Relaxed structures from a DFT study of interstitial Li at the intrinsic stacking fault on (111) in ZnS (F-43m)

They can include metastable forms and reference structures, such as a clean host or a free molecule. Learned potentials proposed many of the starting structures, and made any amorphous part.

A guest at one site (LiS96Zn96, charge +1), relaxed in r2SCAN:
193
Lattice="11.4345 -6.6017 0 0 13.2034 0 0 0 24.9151" pbc="T T T"
S 9.534 -3.304 2.326
S 0.004 -0.002 2.325
S 3.814 -0.002 2.32
S 7.63 -0.004 2.325
S 1.909 3.297 2.325
S 5.72 3.296 2.326
S 9.533 3.299 2.325
S 0.005 6.596 2.32
S 3.814 6.598 2.325
S 7.63 6.599 2.32
S 1.911 9.901 2.325
S 5.723 9.897 2.325
Zn 1.911 -1.101 3.091
Zn 5.72 -1.102 3.082
Zn 9.536 -1.104 3.092
Zn 0.004 2.197 3.09
Zn 3.814 2.195 3.091
Zn 7.627 2.197 3.091
Zn 1.908 5.497 3.091
Zn 5.724 5.5 3.082
Zn 9.533 5.501 3.091
Zn 0.004 8.796 3.082
Zn 3.816 8.799 3.091
Zn 7.629 8.797 3.092
S 7.632 -4.406 5.438
S 1.909 -1.098 5.438
S 5.71 -1.097 5.423
S 9.537 -1.107 5.438
S 0.004 2.197 5.438
S 3.81 2.195 5.438
S 7.627 2.198 5.435
S 1.905 5.494 5.438
S 5.732 5.505 5.423
S 9.534 5.503 5.438
S 0.004 8.786 5.423
S 3.815 8.799 5.435
Zn 9.537 -5.502 6.205
Zn 7.615 -2.197 6.165
Zn 1.904 1.1 6.204
Zn 5.721 1.099 6.198
Zn 9.53 1.096 6.199
Zn 0.004 4.392 6.205
Zn 3.827 4.404 6.165
Zn 7.629 4.397 6.199
Zn 1.912 7.697 6.199
Zn 5.72 7.701 6.199
Zn 0.004 10.986 6.164
Zn 3.813 10.998 6.198
S 7.561 -2.166 8.514
S 5.705 1.107 8.541
S 9.531 1.08 8.542
S 3.879 4.434 8.514
S 7.642 4.406 8.542
S 1.91 7.68 8.542
S 5.735 7.708 8.542
S 0.004 10.925 8.514
S 3.799 11.008 8.541
S 9.557 -5.491 8.574
S 1.883 1.111 8.574
S 0.003 4.368 8.574
Zn 9.412 -3.236 9.259
Zn 3.812 -0.002 9.333
Zn 7.611 0.024 9.329
Zn 5.752 3.297 9.329
Zn 9.516 3.272 9.329
Zn 2.028 3.366 9.258
Zn 0.003 6.595 9.332
Zn 3.829 6.624 9.329
Zn 7.629 6.601 9.332
Zn 1.926 9.872 9.329
Zn 5.689 9.899 9.329
Zn 0.003 13.062 9.258
Li 0.004 2.197 10.549
S 9.544 -3.311 11.649
S 0.004 0.011 11.649
S 1.897 3.291 11.649
S 3.83 -0.012 11.668
S 7.634 -0.002 11.664
S 5.719 3.291 11.664
S 9.529 3.304 11.664
S 0.003 6.616 11.668
S 3.807 6.598 11.664
S 7.611 6.59 11.668
S 1.915 9.905 11.664
S 5.724 9.892 11.664
Zn 7.596 -2.186 12.467
Zn 1.962 1.067 12.501
Zn 5.73 1.095 12.468
Zn 9.53 1.107 12.468
Zn 3.845 4.414 12.468
Zn 7.62 4.391 12.468
Zn 0.003 4.458 12.501
Zn 1.912 7.708 12.468
Zn 5.71 7.696 12.468
Zn 9.481 7.669 12.501
Zn 0.005 10.965 12.468
Zn 3.822 10.993 12.469
S 3.818 -2.204 14.794
S 7.631 -2.206 14.787
S 1.912 1.096 14.805
S 5.723 1.096 14.794
S 9.533 1.099 14.794
S 0.004 4.4 14.805
S 3.813 4.396 14.787
S 7.626 4.397 14.794
S 1.909 7.7 14.794
S 5.72 7.697 14.794
S 9.531 7.698 14.805
S 0.005 11.003 14.787
Zn 9.529 -3.302 15.59
Zn 3.825 -0.008 15.589
Zn 7.629 -0.002 15.582
Zn 1.914 3.3 15.589
Zn 5.722 3.295 15.583
Zn 9.531 3.299 15.582
Zn 0.004 6.609 15.589
Zn 3.814 6.599 15.582
Zn 7.618 6.593 15.589
Zn 1.912 9.9 15.582
Zn 5.722 9.897 15.582
Zn 0.004 13.195 15.589
S 5.723 -3.304 17.906
S 9.533 -3.304 17.909
S 3.817 -0.004 17.91
S 7.628 -0.004 17.905
S 1.911 3.298 17.909
S 5.721 3.298 17.906
S 9.534 3.298 17.905
S 0.005 6.599 17.911
S 3.816 6.597 17.905
S 7.627 6.598 17.91
S 1.91 9.9 17.906
S 0.005 13.199 17.909
Zn 5.723 -1.104 18.692
Zn 9.533 -1.102 18.692
Zn 0.005 2.197 18.691
Zn 3.818 2.197 18.692
Zn 7.628 2.197 18.687
Zn 1.911 5.5 18.692
Zn 5.721 5.497 18.692
Zn 9.532 5.497 18.692
Zn 0.005 8.801 18.692
Zn 3.817 8.799 18.687
Zn 7.626 8.799 18.692
Zn 1.912 12.098 18.692
S 7.627 -4.404 21.02
S 1.91 -1.103 21.02
S 5.722 -1.103 21.019
S 9.533 -1.103 21.019
S 0.005 2.198 21.018
S 3.816 2.198 21.019
S 7.628 2.198 21.016
S 1.911 5.499 21.02
S 5.721 5.498 21.019
S 9.533 5.498 21.019
S 0.005 8.8 21.019
S 3.816 8.799 21.016
Zn 9.534 -5.504 21.795
Zn 3.817 -2.204 21.795
Zn 7.628 -2.203 21.797
Zn 1.91 1.097 21.795
Zn 5.723 1.098 21.795
Zn 9.533 1.098 21.795
Zn 0.005 4.398 21.795
Zn 3.816 4.398 21.797
Zn 7.627 4.397 21.796
Zn 1.911 7.7 21.796
Zn 5.721 7.699 21.796
Zn 0.004 11 21.797
S 9.534 -5.504 24.128
S 3.817 -2.204 24.129
S 7.628 -2.204 24.131
S 1.91 1.098 24.128
S 5.723 1.097 24.129
S 9.534 1.098 24.129
S 0.005 4.397 24.128
S 3.816 4.398 24.13
S 7.627 4.397 24.129
S 1.91 7.7 24.129
S 5.721 7.698 24.129
S 0.005 11 24.13
Zn 9.534 -3.304 24.901
Zn 0.005 -0.003 24.901
Zn 3.816 -0.003 24.896
Zn 7.629 -0.003 24.901
Zn 1.91 3.298 24.901
Zn 5.721 3.297 24.902
Zn 9.533 3.299 24.901
Zn 0.005 6.598 24.897
Zn 3.815 6.599 24.901
Zn 7.628 6.599 24.897
Zn 1.911 9.901 24.901
Zn 5.723 9.898 24.901

A guest at one site (LiS96Zn96, charge +1), relaxed in r2SCAN:
193
Lattice="11.4345 -6.6017 0 0 13.2034 0 0 0 24.9151" pbc="T T T"
Zn 9.486 -3.299 -0.002
Zn 0.005 0.003 -0.001
Zn 7.617 0.003 -0.001
Zn 11.411 0.036 -0.002
Zn 9.571 3.302 -0.002
Zn 3.811 6.595 -0.001
Zn 7.646 6.638 -0.002
Zn 1.886 9.865 -0.002
Zn 5.737 9.865 -0.002
Li 3.811 2.2 0.77
S 5.715 -3.297 2.324
S 9.533 -3.301 2.324
S 3.811 0.035 2.297
S 7.624 -0.001 2.324
S 1.936 3.283 2.297
S 5.687 3.283 2.297
S 9.524 3.301 2.324
S 0.002 6.598 2.324
S 3.811 6.604 2.324
S 7.621 6.598 2.324
S 11.433 6.601 2.324
S 1.907 9.906 2.324
Zn 7.623 -4.401 3.115
Zn 11.432 -4.409 3.106
Zn 5.725 -1.098 3.106
Zn 9.532 -1.102 3.115
Zn 7.625 2.192 3.106
Zn 1.911 5.508 3.106
Zn 5.711 5.508 3.106
Zn 9.525 5.5 3.115
Zn 0 8.802 3.115
Zn 3.811 8.806 3.115
Zn 1.897 12.105 3.106
Zn 3.811 2.2 3.302
S 7.623 -4.401 5.438
S 1.91 -1.099 5.431
S 5.713 -1.099 5.431
S 9.527 -1.099 5.438
S 0.003 2.204 5.431
S 7.62 2.204 5.431
S 1.904 5.497 5.431
S 5.718 5.497 5.431
S 9.53 5.502 5.438
S 0 8.802 5.438
S 3.811 8.8 5.438
S 3.811 2.201 5.544
Zn 9.528 -5.5 6.222
Zn 7.622 -2.201 6.222
Zn 11.431 -2.199 6.226
Zn 9.529 1.101 6.222
Zn 7.626 4.403 6.226
Zn 1.904 7.702 6.222
Zn 5.718 7.702 6.222
Zn 0.001 11.002 6.222
Zn 3.811 10.999 6.226
Zn 1.873 1.081 6.254
Zn 5.75 1.081 6.254
Zn 3.811 4.439 6.254
S 9.529 -5.501 8.548
S 3.811 -2.201 8.55
S 7.622 -2.2 8.548
S 9.528 1.101 8.548
S -0.001 4.401 8.55
S 7.623 4.401 8.55
S 1.906 7.701 8.548
S 5.717 7.701 8.548
S 0 11.003 8.548
S 1.9 1.097 8.569
S 5.723 1.097 8.569
S 3.811 4.408 8.569
Zn 5.718 -3.302 9.336
Zn 9.527 -3.301 9.336
Zn 3.811 -0.005 9.344
Zn 7.631 -0.005 9.347
Zn 1.901 3.303 9.344
Zn 5.721 3.303 9.344
Zn 9.53 3.3 9.336
Zn 0 6.603 9.336
Zn 3.811 6.611 9.347
Zn 7.623 6.603 9.336
Zn 11.426 6.597 9.347
Zn 1.904 9.902 9.336
S 5.717 -3.301 11.669
S 9.529 -3.301 11.669
S 3.811 -0.001 11.675
S 7.625 -0.001 11.677
S 1.905 3.301 11.675
S 5.718 3.301 11.675
S 9.528 3.3 11.669
S 0 6.602 11.669
S 3.811 6.605 11.677
S 7.622 6.602 11.669
S 11.432 6.6 11.677
S 1.905 9.903 11.669
Zn 9.526 -5.501 12.455
Zn 7.623 -2.203 12.455
Zn 11.433 -2.2 12.455
Zn 1.905 1.1 12.454
Zn 5.718 1.1 12.454
Zn 9.531 1.101 12.455
Zn 3.811 4.402 12.454
Zn 7.624 4.402 12.455
Zn 1.904 7.704 12.455
Zn 5.719 7.704 12.455
Zn -0.001 11 12.455
Zn 3.811 11.001 12.455
S 9.527 -5.502 14.792
S 3.811 -2.202 14.792
S 7.623 -2.202 14.792
S 1.906 1.101 14.791
S 5.716 1.101 14.791
S 9.53 1.1 14.792
S -0.001 4.402 14.792
S 3.811 4.4 14.791
S 7.624 4.402 14.792
S 1.905 7.703 14.792
S 5.718 7.703 14.792
S -0.001 11.002 14.792
Zn 5.718 -3.3 15.565
Zn 9.529 -3.302 15.565
Zn 0 0 15.559
Zn 3.811 -0.001 15.562
Zn 7.622 0 15.559
Zn 1.905 3.301 15.562
Zn 5.718 3.301 15.562
Zn 9.528 3.3 15.565
Zn 0.001 6.602 15.565
Zn 3.811 6.601 15.559
Zn 7.622 6.602 15.565
Zn 1.905 9.903 15.565
S 5.718 -3.299 17.904
S 9.53 -3.302 17.904
S 0.002 0.001 17.897
S 3.811 0 17.902
S 7.62 0.001 17.897
S 1.905 3.301 17.902
S 5.717 3.301 17.902
S 9.527 3.299 17.904
S 0.002 6.601 17.904
S 3.811 6.599 17.897
S 7.621 6.601 17.904
S 1.905 9.904 17.904
Zn 7.623 -4.401 18.669
Zn 1.905 -1.098 18.668
Zn 5.718 -1.098 18.668
Zn 9.525 -1.098 18.659
Zn 0.002 2.199 18.668
Zn 3.811 2.201 18.661
Zn 7.621 2.199 18.668
Zn 1.908 5.501 18.668
Zn 5.714 5.501 18.668
Zn 9.532 5.503 18.659
Zn 0 8.802 18.669
Zn 3.811 8.798 18.659
S 7.623 -4.401 21.014
S 1.907 -1.094 21.016
S 5.715 -1.095 21.016
S 9.514 -1.092 21
S 0.006 2.199 21.016
S 3.811 2.201 21.009
S 7.617 2.199 21.016
S 1.91 5.497 21.016
S 5.713 5.497 21.016
S 9.543 5.51 21
S 0 8.802 21.014
S 3.811 8.786 21
Zn 11.42 -2.192 21.735
Zn 7.637 4.409 21.735
Zn 3.811 10.986 21.735
Zn 9.529 -5.498 21.778
Zn 7.619 -2.202 21.778
Zn 1.913 1.105 21.779
Zn 5.71 1.104 21.779
Zn 9.528 1.104 21.778
Zn 3.811 4.393 21.779
Zn 1.902 7.7 21.778
Zn 5.72 7.7 21.778
Zn 0.003 11.001 21.778
S 9.549 -5.487 24.121
S 7.6 -2.19 24.121
S 11.348 -2.151 24.086
S 1.94 1.12 24.149
S 5.683 1.12 24.149
S 9.508 1.115 24.121
S 3.811 4.362 24.149
S 7.709 4.451 24.085
S 1.903 7.677 24.121
S 5.72 7.677 24.121
S 3.811 10.903 24.085
S 0.023 11.013 24.121
Zn 3.811 -0.185 24.839
Zn 1.746 3.393 24.839
Zn 5.877 3.393 24.839

A guest at one site (LiS96Zn96, charge +1), relaxed in r2SCAN:
193
Lattice="11.4345 -6.6017 0 0 13.2034 0 0 0 24.9151" pbc="T T T"
Li 1.905 1.101 1.544
S 9.506 -3.288 2.318
S 0.001 0.001 2.323
S 3.81 0.001 2.322
S 7.619 0.008 2.318
S 11.429 -0.007 2.319
S 1.905 3.3 2.323
S 5.738 3.314 2.318
S 9.536 3.3 2.319
S 3.816 6.595 2.319
S 7.626 6.61 2.319
S 1.905 9.877 2.318
S 5.708 9.902 2.319
Zn 5.761 -1.126 3.128
Zn 9.52 -1.089 3.116
Zn 7.635 2.202 3.116
Zn 11.429 2.189 3.116
Zn 5.724 5.512 3.116
Zn 9.484 5.476 3.128
Zn 1.905 5.554 3.129
Zn 3.816 8.791 3.116
Zn 7.609 8.804 3.116
Zn 11.36 -4.358 3.168
Zn 3.884 2.244 3.168
Zn 1.905 12.018 3.167
S 7.619 -4.399 5.44
S 5.712 -1.097 5.442
S 9.524 -1.098 5.44
S 7.626 2.203 5.44
S 1.905 5.497 5.442
S 5.72 5.504 5.44
S 9.532 5.504 5.442
S -0.001 8.799 5.44
S 3.81 8.799 5.44
S 11.43 -4.398 5.463
S 3.815 2.203 5.463
S 1.905 12.099 5.463
Zn 7.622 -2.2 6.231
Zn 11.427 -2.188 6.238
Zn 1.905 1.101 6.238
Zn 5.731 1.1 6.238
Zn 9.528 1.101 6.231
Zn 3.818 4.414 6.238
Zn 7.622 4.401 6.231
Zn 11.427 4.389 6.238
Zn 1.905 7.703 6.231
Zn 5.716 7.702 6.231
Zn 9.514 7.702 6.238
Zn 3.818 10.991 6.238
S 3.812 -2.202 8.558
S 7.621 -2.2 8.553
S 11.433 -2.199 8.558
S 1.905 1.1 8.557
S 5.718 1.1 8.558
S 9.528 1.101 8.554
S 3.811 4.403 8.558
S 7.623 4.402 8.553
S 11.433 4.4 8.557
S 1.905 7.701 8.553
S 5.717 7.702 8.554
S 9.526 7.702 8.558
Zn 5.718 -3.302 9.344
Zn 9.526 -3.3 9.343
Zn 3.812 -0.001 9.344
Zn 7.625 -0.001 9.344
Zn 1.905 3.303 9.344
Zn 5.718 3.302 9.343
Zn 9.526 3.3 9.344
Zn -0.001 6.604 9.344
Zn 3.811 6.604 9.344
Zn 7.62 6.601 9.344
Zn 11.432 6.601 9.344
Zn 1.905 9.901 9.343
S 5.717 -3.301 11.674
S 9.528 -3.301 11.673
S -0.001 0 11.674
S 3.811 0 11.674
S 7.623 0 11.674
S 1.905 3.301 11.674
S 5.717 3.301 11.673
S 9.528 3.301 11.674
S 0 6.602 11.674
S 3.811 6.602 11.674
S 7.622 6.601 11.674
S 1.905 9.903 11.673
Zn 9.528 -5.501 12.457
Zn 3.811 -2.201 12.457
Zn 7.623 -2.201 12.457
Zn 1.905 1.1 12.458
Zn 5.717 1.1 12.457
Zn 9.528 1.1 12.457
Zn -0.001 4.401 12.457
Zn 3.811 4.401 12.457
Zn 7.622 4.401 12.457
Zn 1.905 7.703 12.457
Zn 5.717 7.702 12.457
Zn -0.001 11.003 12.457
S 9.529 -5.502 14.792
S 3.811 -2.2 14.792
S 7.623 -2.201 14.792
S 1.905 1.1 14.793
S 5.716 1.1 14.792
S 9.528 1.1 14.792
S 0 4.401 14.792
S 3.81 4.401 14.792
S 7.622 4.401 14.792
S 1.905 7.703 14.792
S 5.717 7.702 14.792
S 0 11.003 14.792
Zn 5.717 -3.301 15.563
Zn 9.529 -3.301 15.564
Zn -0.001 0 15.565
Zn 3.811 0 15.565
Zn 7.622 0 15.563
Zn 1.905 3.301 15.565
Zn 5.716 3.301 15.564
Zn 9.528 3.301 15.563
Zn -0.001 6.602 15.563
Zn 3.811 6.602 15.563
Zn 7.622 6.602 15.563
Zn 1.905 9.903 15.564
S 5.716 -3.301 17.9
S 9.528 -3.301 17.902
S 0 0 17.903
S 3.811 0 17.903
S 7.622 0.001 17.9
S 1.905 3.301 17.903
S 5.717 3.301 17.902
S 9.529 3.301 17.9
S -0.001 6.601 17.9
S 3.811 6.601 17.9
S 7.623 6.602 17.9
S 1.905 9.902 17.902
Zn 7.621 -4.401 18.665
Zn 11.433 -4.4 18.665
Zn 5.718 -1.101 18.666
Zn 9.527 -1.099 18.665
Zn 3.812 2.201 18.665
Zn 7.624 2.201 18.665
Zn 1.905 5.503 18.666
Zn 5.718 5.503 18.665
Zn 9.527 5.501 18.666
Zn -0.001 8.801 18.665
Zn 3.811 8.801 18.665
Zn 1.905 12.102 18.665
S 7.619 -4.399 21.007
S 11.43 -4.399 21.014
S 5.717 -1.101 21.009
S 9.524 -1.098 21.007
S 3.815 2.203 21.014
S 7.626 2.203 21.007
S 1.905 5.502 21.008
S 5.72 5.503 21.007
S 9.527 5.501 21.008
S 0 8.798 21.007
S 3.811 8.798 21.007
S 1.905 12.099 21.014
Zn 1.905 1.1 21.722
Zn 7.623 -2.201 21.776
Zn 11.43 -2.191 21.765
Zn 5.726 1.099 21.765
Zn 9.528 1.1 21.776
Zn 3.815 4.411 21.765
Zn 7.622 4.401 21.776
Zn 11.428 4.393 21.765
Zn 1.905 7.703 21.777
Zn 5.717 7.702 21.776
Zn 9.518 7.701 21.765
Zn 3.817 10.995 21.765
S 7.621 -2.199 24.12
S 11.416 -2.187 24.112
S 1.905 1.101 24.126
S 5.737 1.109 24.112
S 9.528 1.101 24.119
S 3.828 4.415 24.112
S 7.624 4.402 24.12
S 11.431 4.38 24.112
S 1.905 7.7 24.12
S 5.717 7.702 24.119
S 9.508 7.711 24.112
S 3.814 10.982 24.112
Zn 3.884 -0.042 24.84
Zn 1.905 3.385 24.841
Zn 11.361 6.56 24.84
Zn 9.52 -3.296 24.896
Zn 7.635 -0.005 24.897
Zn 11.432 0.014 24.897
Zn 5.725 3.306 24.896
Zn 9.517 3.293 24.897
Zn 3.813 6.616 24.897
Zn 7.61 6.597 24.897
Zn 1.905 9.894 24.896
Zn 5.727 9.894 24.897

A guest at one site (LiS96Zn96, charge +1), relaxed in r2SCAN:
193
Lattice="11.4345 -6.6017 0 0 13.2034 0 0 0 24.9151" pbc="T T T"
Zn 3.811 -0.005 0.004
Zn 7.63 -0.005 0.006
Zn 1.901 3.303 0.004
Zn 5.72 3.303 0.004
Zn 3.811 6.611 0.006
Zn 11.425 6.597 0.006
S 5.717 -3.3 2.325
S 9.528 -3.302 2.325
S 3.811 0 2.331
S 7.625 -0.002 2.332
S 1.905 3.301 2.331
S 5.717 3.301 2.331
S 9.527 3.3 2.325
S 0 6.602 2.325
S 3.811 6.605 2.332
S 7.621 6.602 2.325
S 11.43 6.6 2.332
S 1.904 9.903 2.325
Zn 7.622 -4.401 3.102
Zn 11.433 -4.402 3.105
Zn 5.717 -1.101 3.105
Zn 9.532 -1.103 3.104
Zn 3.811 2.2 3.107
Zn 7.623 2.2 3.105
Zn 1.905 5.502 3.105
Zn 5.716 5.502 3.105
Zn 9.524 5.499 3.104
Zn -0.001 8.802 3.102
Zn 3.811 8.807 3.104
Zn 1.904 12.102 3.105
S 7.622 -4.401 5.437
S 1.905 -1.099 5.439
S 5.716 -1.099 5.439
S 9.531 -1.102 5.437
S 0 2.2 5.439
S 3.811 2.2 5.442
S 7.621 2.2 5.439
S 1.906 5.501 5.439
S 5.715 5.501 5.439
S 9.525 5.5 5.437
S -0.001 8.802 5.437
S 3.811 8.805 5.437
Zn 3.811 -2.198 6.21
Zn 7.623 -2.2 6.205
Zn 1.905 1.1 6.211
Zn 5.716 1.1 6.211
Zn 9.527 1.099 6.205
Zn 0.001 4.4 6.21
Zn 3.811 4.401 6.211
Zn 7.62 4.4 6.21
Zn 11.433 4.402 6.205
Zn 1.906 7.702 6.205
Zn 5.715 7.702 6.205
Zn 9.528 7.701 6.205
S 9.532 -5.503 8.544
S 3.811 -2.2 8.549
S 7.621 -2.197 8.544
S 9.524 1.099 8.544
S 0 4.4 8.549
S 7.621 4.4 8.549
S 1.908 7.699 8.544
S 5.713 7.699 8.544
S 0 11.007 8.544
S 1.906 1.101 8.553
S 5.715 1.101 8.553
S 3.811 4.399 8.553
Zn 9.524 -3.302 9.308
Zn 0.001 0.001 9.324
Zn 3.811 0 9.322
Zn 7.62 0.001 9.324
Zn 11.432 0.004 9.308
Zn 1.905 3.301 9.322
Zn 5.716 3.301 9.322
Zn 9.532 3.3 9.309
Zn 3.811 6.599 9.324
Zn 7.624 6.605 9.309
Zn 1.902 9.899 9.308
Zn 5.719 9.899 9.308
S 9.516 -3.301 11.654
S 0.006 0.004 11.675
S 3.811 -0.005 11.677
S 7.615 0.004 11.675
S 11.428 0.01 11.654
S 1.901 3.303 11.677
S 5.72 3.303 11.677
S 9.539 3.3 11.654
S 3.81 6.593 11.675
S 7.628 6.612 11.654
S 1.899 9.892 11.654
S 5.722 9.892 11.654
Zn 9.531 -5.497 12.437
Zn 7.616 -2.201 12.437
Zn 11.415 -2.19 12.395
Zn 1.909 1.103 12.442
Zn 5.712 1.103 12.442
Zn 9.524 1.105 12.437
Zn 3.811 4.395 12.442
Zn 7.641 4.412 12.395
Zn 1.902 7.696 12.437
Zn 5.719 7.696 12.437
Zn 0.005 11.003 12.437
Zn 3.81 10.981 12.395
S 11.345 -2.15 14.749
S 7.711 4.452 14.749
S 3.811 10.9 14.749
S 9.549 -5.485 14.783
S 7.597 -2.191 14.783
S 1.939 1.12 14.816
S 5.682 1.12 14.816
S 9.507 1.116 14.783
S 3.811 4.361 14.816
S 1.901 7.675 14.783
S 5.72 7.675 14.783
S 0.024 11.012 14.783
Zn 3.811 -0.187 15.503
Zn 1.743 3.394 15.503
Zn 5.878 3.394 15.503
Zn 9.484 -3.299 15.578
Zn 0.004 0.002 15.577
Zn 7.617 0.002 15.577
Zn 11.41 0.037 15.578
Zn 9.572 3.303 15.578
Zn 3.81 6.596 15.577
Zn 7.646 6.638 15.578
Zn 1.885 9.863 15.578
Zn 5.737 9.863 15.578
Li 3.81 2.2 16.346
S 5.714 -3.298 17.903
S 9.532 -3.301 17.903
S 3.811 0.034 17.876
S 7.624 -0.002 17.902
S 1.934 3.283 17.876
S 5.687 3.283 17.876
S 9.524 3.301 17.903
S 0.001 6.598 17.903
S 3.81 6.604 17.902
S 7.62 6.598 17.903
S 11.431 6.6 17.902
S 1.907 9.906 17.903
Zn 7.622 -4.401 18.694
Zn 11.431 -4.41 18.685
Zn 5.725 -1.099 18.685
Zn 9.531 -1.102 18.694
Zn 7.625 2.192 18.685
Zn 1.911 5.507 18.685
Zn 5.71 5.507 18.685
Zn 9.525 5.499 18.694
Zn -0.001 8.802 18.694
Zn 3.811 8.806 18.694
Zn 1.896 12.105 18.685
Zn 3.81 2.2 18.88
S 7.622 -4.401 21.017
S 1.909 -1.099 21.01
S 5.712 -1.099 21.01
S 9.526 -1.1 21.017
S 0.002 2.203 21.01
S 7.619 2.203 21.01
S 1.904 5.497 21.01
S 5.718 5.497 21.01
S 9.53 5.502 21.017
S -0.001 8.802 21.017
S 3.811 8.8 21.017
S 3.811 2.2 21.123
Zn 9.528 -5.501 21.801
Zn 7.621 -2.202 21.801
Zn 11.43 -2.199 21.805
Zn 1.872 1.081 21.833
Zn 5.749 1.081 21.833
Zn 9.528 1.101 21.801
Zn 3.811 4.439 21.833
Zn 7.625 4.403 21.805
Zn 1.904 7.701 21.801
Zn 5.717 7.701 21.801
Zn 0 11.002 21.801
Zn 3.811 10.999 21.805
S 9.528 -5.502 24.127
S 3.811 -2.201 24.129
S 7.622 -2.2 24.127
S 1.899 1.097 24.149
S 5.722 1.097 24.149
S 9.527 1.1 24.127
S -0.001 4.401 24.129
S 3.811 4.407 24.149
S 7.622 4.401 24.129
S 1.905 7.701 24.127
S 5.716 7.701 24.127
S -0.001 11.003 24.127
Zn 5.717 -3.301 24.91
Zn 9.527 -3.302 24.91
Zn 9.529 3.3 24.91
Zn -0.001 6.603 24.91
Zn 7.622 6.603 24.91
Zn 1.904 9.902 24.91
